| Compound | Case | Method | Remark | Result |
|---|---|---|---|---|
| HfS<sub>2</sub> in space group P-3m1 doped to 6.2×10²⁰ cm⁻³ with N on the S sublattice (2.08% of sites) | ordered uncharged dopants in a bulk layered crystal, r2SCAN+rVV10-optimized lattice of the undoped material, spin-orbit effects ignored | HSE06 on r2SCAN+rVV10 geometries | not checked against measurements | ε<sub>v</sub> − ε<sub>F</sub> for the undoped host with a jellium background at matched hole concentration 0.139 eV |
| GaAs (F-43m) with Hg on 3.12% of the Ga sites (6.9×10²⁰ cm⁻³) | periodic array of neutral dopants, at the undoped r2SCAN lattice, no spin-orbit coupling | r2SCAN | not checked against measurements | depth of E<sub>F</sub> below the valence-band edge for rigid undoped-host bands with the same hole count 0.225 eV; DOS(E<sub>F</sub>) of the pristine host under equivalent rigid-band hole doping 4.7e+21 per eV per cm³ |
| crystalline GaP (F-43m) containing 6.25 Mg_Ga impurities per hundred Ga sites (1.5×10²¹ cm⁻³) | neutral dopants on a regular lattice, r2SCAN cell of the dopant-free crystal, SOC off | HSE06 on r2SCAN geometries | not checked against measurements | ε<sub>v</sub> − ε<sub>F</sub> for the undoped host with a jellium background at matched hole concentration 0.346 eV |
| Be-doped Si (Fd-3m, 3.12 at.% substitutional Be, 1.5×10²¹ cm⁻³) | neutral dopants on a regular lattice, r2SCAN cell of the dopant-free crystal, SOC off | HSE06 on r2SCAN geometries | not checked against measurements; the Fermi level is uncertain | ε<sub>v</sub> − ε<sub>F</sub> 0.674 eV; E<sub>C</sub> − E<sub>F</sub> 1.614 eV |
| crystalline BAs (F-43m) containing 6.25 Si_As impurities per hundred As sites (2.3×10²¹ cm⁻³) | neutral dopants on a regular lattice, r2SCAN cell of the dopant-free crystal, SOC off | r2SCAN | not checked against measurements; the Fermi level is uncertain | ε<sub>v</sub> − ε<sub>F</sub> 0.556 eV; E<sub>C</sub> − E<sub>F</sub> 1.848 eV |
| heavily Be-doped GaAlAs<sub>2</sub> (P-4m2) with 3.12% substitution on the Al sublattice (3.4×10²⁰ cm⁻³) | chemically ordered alloy, periodic neutral impurities, r2SCAN lattice of the undoped host, spin-orbit coupling neglected | TASK on r2SCAN geometries | not checked against measurements | depth of E<sub>F</sub> below the valence-band edge for rigid undoped-host bands with the same hole count 0.126 eV; DOS(E<sub>F</sub>) of the pristine host under equivalent rigid-band hole doping 4.5e+21 per eV per cm³ |
| crystalline SiGe (F-43m) containing 6.25 Zn_Ge impurities per hundred Ge sites (1.5×10²¹ cm⁻³) | chemically ordered alloy, periodic neutral impurities, r2SCAN lattice of the undoped host, spin-orbit coupling neglected | TASK on r2SCAN geometries | not checked against measurements | depth of E<sub>F</sub> below the valence-band edge for rigid undoped-host bands with the same hole count 0.744 eV; DOS(E<sub>F</sub>) of the pristine host under equivalent rigid-band hole doping 7e+21 per eV per cm³ |
| CdTe (space group F-43m) doped with 4.5×10²⁰ cm⁻³ P occupying 3.12% of the Te sublattice | periodically repeated neutral impurity, at the pure host's r2SCAN+rVV10 lattice constants, SOC not included | LAK on r2SCAN geometries | not checked against measurements | ε<sub>v</sub> − ε<sub>F</sub> 0.119 eV; E<sub>C</sub> − E<sub>F</sub> 1.499 eV |
| crystalline ZnSe (F-43m) containing 6.25 Li_Zn impurities per hundred Zn sites (1.4×10²¹ cm⁻³) | neutral dopants on a regular lattice, r2SCAN cell of the dopant-free crystal, SOC off | TASK on r2SCAN geometries | not checked against measurements | depth of E<sub>F</sub> below the valence-band edge for rigid undoped-host bands with the same hole count 0.228 eV; DOS(E<sub>F</sub>) of the pristine host under equivalent rigid-band hole doping 9.3e+21 per eV per cm³ |
| ZnSe (space group F-43m) doped with 3.4×10²⁰ cm⁻³ Na occupying 1.56% of the Zn sublattice | neutral dopants on a regular lattice, r2SCAN cell of the dopant-free crystal, SOC off | TASK on r2SCAN geometries | not checked against measurements | ε<sub>v</sub> − ε<sub>F</sub> 0.081 eV; E<sub>C</sub> − E<sub>F</sub> 2.886 eV |
| 2H-MoTe2 (P63/mmc) with Nb on 4.17% of the Mo sites (5.4×10²⁰ cm⁻³) | bulk layered crystal, periodic array of neutral dopants, at the undoped r2SCAN+rVV10 lattice, no spin-orbit coupling | HSE06 on r2SCAN+rVV10 geometries | not checked against measurements; the sampled k-points may miss some valleys | ε<sub>v</sub> − ε<sub>F</sub> 0.130 eV; E<sub>C</sub> − E<sub>F</sub> 1.265 eV |
| crystalline BAs (F-43m) containing 3.12 Ge_As impurities per hundred As sites (1.1×10²¹ cm⁻³) | neutral dopants on a regular lattice, r2SCAN cell of the dopant-free crystal, SOC off | TASK on r2SCAN geometries | not checked against measurements | ε<sub>v</sub> − ε<sub>F</sub> for the undoped host with a jellium background at matched hole concentration 0.440 eV |
| crystalline GaP (F-43m) containing 6.25 Be_Ga impurities per hundred Ga sites (1.5×10²¹ cm⁻³) | neutral dopants on a regular lattice, r2SCAN cell of the dopant-free crystal, SOC off | HSE06 on r2SCAN geometries | not checked against measurements | ε<sub>v</sub> − ε<sub>F</sub> for the undoped host with a jellium background at matched hole concentration 0.346 eV |
| ZnTe (space group F-43m) doped with 5.6×10²⁰ cm⁻³ Li occupying 3.12% of the Zn sublattice | periodically repeated neutral impurity, at the pure host's r2SCAN+rVV10 lattice constants, SOC not included | r2SCAN | not checked against measurements | ε<sub>v</sub> − ε<sub>F</sub> for the undoped host with a jellium background at matched hole concentration 0.160 eV |
| crystalline BP (F-43m) containing 6.25 C_P impurities per hundred P sites (2.7×10²¹ cm⁻³) | neutral dopants on a regular lattice, r2SCAN cell of the dopant-free crystal, SOC off | TASK on r2SCAN geometries | not checked against measurements | depth of E<sub>F</sub> below the valence-band edge for rigid undoped-host bands with the same hole count 0.623 eV; DOS(E<sub>F</sub>) of the pristine host under equivalent rigid-band hole doping 7e+21 per eV per cm³ |
| CdTe (space group F-43m) doped with 9.0×10²⁰ cm⁻³ Na occupying 6.25% of the Cd sublattice | periodically repeated neutral impurity, at the pure host's r2SCAN+rVV10 lattice constants, SOC not included | LAK on r2SCAN geometries | not checked against measurements | ε<sub>v</sub> − ε<sub>F</sub> for the undoped host with a jellium background at matched hole concentration 0.195 eV |
| InAlP2 (P-4m2) with Zn on 12.5% of the Al sites (1.4×10²¹ cm⁻³) | ordered alloy, periodic array of neutral dopants, at the undoped r2SCAN lattice, no spin-orbit coupling | r2SCAN | not checked against measurements | depth of E<sub>F</sub> below the valence-band edge for rigid undoped-host bands with the same hole count 0.297 eV; DOS(E<sub>F</sub>) of the pristine host under equivalent rigid-band hole doping 9.4e+21 per eV per cm³ |
| AlP (F-43m) with Zn on 6.25% of the Al sites (1.5×10²¹ cm⁻³) | periodic array of neutral dopants, at the undoped r2SCAN lattice, no spin-orbit coupling | TASK on r2SCAN geometries | not checked against measurements | ε<sub>v</sub> − ε<sub>F</sub> for the undoped host with a jellium background at matched hole concentration 0.211 eV |
| C-doped InAlP<sub>2</sub> (P4̅m2), 3.12% C_P, 6.8×10²⁰ cm⁻³ | chemically ordered alloy, periodic neutral impurities, r2SCAN lattice of the undoped host, spin-orbit coupling neglected | TASK on r2SCAN geometries | not checked against measurements | ε<sub>v</sub> − ε<sub>F</sub> for the undoped host with a jellium background at matched hole concentration 0.218 eV |
| GaSb (space group F-43m) doped with 2.7×10²⁰ cm⁻³ Ge occupying 1.56% of the Sb sublattice | periodically repeated neutral impurity, at the pure host's r2SCAN+rVV10 lattice constants, SOC not included | r2SCAN | not checked against measurements | depth of E<sub>F</sub> below the valence-band edge for rigid undoped-host bands with the same hole count 0.163 eV; DOS(E<sub>F</sub>) of the pristine host under equivalent rigid-band hole doping 2.6e+21 per eV per cm³ |
| heavily Mg-doped InAlP<sub>2</sub> (P-4m2) with 6.25% substitution on the In sublattice (6.8×10²⁰ cm⁻³) | chemically ordered alloy, periodic neutral impurities, r2SCAN lattice of the undoped host, spin-orbit coupling neglected | LAK on r2SCAN geometries | not checked against measurements | ε<sub>v</sub> − ε<sub>F</sub> 0.187 eV; E<sub>C</sub> − E<sub>F</sub> 2.526 eV |
| GaAs (F-43m) with Mn on 3.12% of the Ga sites (6.9×10²⁰ cm⁻³) | periodic array of neutral dopants, at the undoped r2SCAN lattice, site symmetry -43m, no spin-orbit coupling | LAK on r2SCAN geometries | not checked against measurements | ε<sub>v</sub> − ε<sub>F</sub> for the undoped host with a jellium background at matched hole concentration 0.221 eV |
| InSb (space group F-43m) doped with 2.3×10²⁰ cm⁻³ Si occupying 1.56% of the Sb sublattice | periodically repeated neutral impurity, at the pure host's r2SCAN+rVV10 lattice constants, SOC not included | LAK on r2SCAN geometries | not checked against measurements | ε<sub>v</sub> − ε<sub>F</sub> for the undoped host with a jellium background at matched hole concentration 0.126 eV |
| γ-InSe (R3m) with As on 3.12% of the Se sites (5.3×10²⁰ cm⁻³) | bulk layered crystal, periodic array of neutral dopants, site beside 3 In (in its layer's lower half, along z), at the undoped r2SCAN+rVV10 lattice, site symmetry 3m, no spin-orbit coupling | LAK on r2SCAN+rVV10 geometries | not checked against measurements; another form is close in energy, and other methods may prefer it | ε<sub>v</sub> − ε<sub>F</sub> for the undoped host with a jellium background at matched hole concentration 0.309 eV |